Computed values

r²SCAN+U run on Mn3Ag4O8 (R32) finished: magnetization M = 0.60 Bohr magnetons per atom
r²SCAN run on Mg3YSi4 (Amm2) finished: magnetization M = 0.00 Bohr magnetons per atom
r²SCAN run on BeK2GeS4 (C2) finished: magnetization M = 0.00 Bohr magnetons per atom
r²SCAN run on CaCu3Co4O12 (Im-3) (remark: the magnetic order is undecided) finished: magnetization M = 0.05 Bohr magnetons per atom